[r2SCAN+rVV10//rev-vdW-DF2] solid C3H12BN (SMILES [BH3-][NH2+]CCC), molecular crystal, SG P21/c, 4 f.u./primitive cell (remark: the same calculation in rev-vdW-DF2 missed its lab check on differences between like compounds; melting and decomposition are ignored): decimal logarithm of the saturated vapour pressure in Pa at 25 °C = -1.7, decimal logarithm of the saturated vapour pressure in Pa at 75 °C = 0.6, decimal logarithm of the saturated vapour pressure in Pa at 125 °C = 2.3, decimal logarithm of the saturated vapour pressure in Pa at 175 °C = 3.7, sublimation point at 1 Torr = 391 K
[r2SCAN+rVV10//rev-vdW-DF2] elementary step NiCl₂* → NiCl* + Cl* on NiSi(111) (Ni/Si termination, N(CH₃)₂ precoverage 3.5 nm⁻²), 1.16 nm² of surface per periodic cell (remark: the same calculation in rev-vdW-DF2 missed its lab check on clean surfaces' barriers; the layer rearranges into a higher form than its reference, and a lower one may exist; it may split as it lands): activation barrier relative to the adsorbed reactant = 0.59 eV
[ωB97M-V/C-PCM//B3LYP-D4] cleavage of the Ge-O bond in GeF₃-OSi(OH)₃ (a model cluster for Ge silicate) by aqueous HF, 1 M etchant, 3 more waters treated explicitly, associative channel (remark: this method missed its lab check): ΔG of the product complex vs. separated reactants (25 °C) = -36.7 kJ/mol
[DFT (r2SCAN)] amorphous In-Ga mixed oxide with a molar In-to-Ga ratio of 3:1, Ga atom (bonded to 4 O; 2.89 Å from the defect) at an O vacancy (charge 0; the missing O was bonded to 4 In; nearest metals In at 1.7 Å, In at 2.3 Å, In at 2.6 Å, In at 2.7 Å and Ga at 2.9 Å) (remark: not checked against measurements; a learned potential made the glass; it may ionize in a larger cell; with the core hole its sign may differ): initial-state ΔBE(Ga 1s) vs. the Ga mean in the defect-free film = 0.15 eV, initial-state contribution to the Ga 1s binding energy shift, referenced to the same atom with no defect present = -0.01 eV
[RPBE] single Ag adatom on 3% biaxially tensile-strained Cu(110) (remark: the same calculation in r2SCAN+rVV10 missed its lab check on metal adatoms): ΔE_ads from the free atom (negative = exothermic) = -2.158 eV
[LAK on r2SCAN geometries] amorphous In-Zn mixed oxide with a molar In-to-Zn ratio of 5:1, In atom (bonded to 5 O; 3.81 Å from the defect) at an O vacancy (charge +2; the missing O was bonded to 3 In and 1 Zn; nearest metals In at 2.2 Å, In at 2.3 Å, Zn at 2.7 Å, In at 2.7 Å and In at 3.4 Å) (remark: such values missed their lab check, which had only other elements; a learned potential made the glass; the sign means little, as η is near 1): ¹¹⁵In NMR quadrupolar coupling parameter C_Q = 172 MHz
[hybrid DFT (HSE06)] V_N–Cl complex near the Si(001)/Si₃N₄ interface, z = 0.1 Å into Si, with z = 0 at interface 1 (remark: one site in one model; one charge is only metastable; the defect moves or rebonds away from this site; includes a wider rearrangement of the stack; this method missed its lab check): E(+1/0) − E_V, with E_V of Si = -0.02 eV, E(0/-1) − E_V, with E_V of Si = 2.10 eV, E(0/-2) − E_V, with E_V of Si = 1.80 eV
[PBEsol on HSE06 geometries] tetragonal germanium dioxide, Ga_Ge–Si_Ge pair, charge 0, spin 1/2, about Cs symmetry, nucleus: Si with 6 O at 1.74 to 1.84 Å, part of the defect, 1.84 Å from the atom with the most spin: spin-up minus spin-down electron count in the atom's Voronoi cell = -0.006 electrons
[B3LYP-D4/C-PCM] SiO₂ model cluster SiF₃-OSi(OH)₃ at the second intermediate of its silicon–oxygen bond cleavage by HF in aqueous medium, 6 further explicit waters, etchant at 1 mol/L, associative path; at this point: adduct: Si–O distance to the leaving group = 1.714 Å
[hybrid DFT (HSE06)] HZO (space group P2₁, #4), Ta_Hf defect, chemically ordered alloy (remark: a further charge may be stable; the carriers may be the host's own; a charge may not be stable; this method missed its lab check): lowest stable charge state q = -5 e
[hybrid DFT (HSE06)] alpha-Al2O3 (space group R-3c), S on O's site, with the pure elements as reservoirs (remark: not checked against measurements): formation energy (charge +4, Fermi level at VBM) = -1.46 eV
[PBEsol on rescaled r2SCAN geometries] silver (space group Fm3̄m, #225), freestanding 1.19 nm (111) film, slab of 5 atomic layers, ordered H adlayer (6.9 atoms/nm²) on the top surface (remark: this method missed its lab check on elements' work functions): mean work function φ (upper and lower surfaces) = 4.64 eV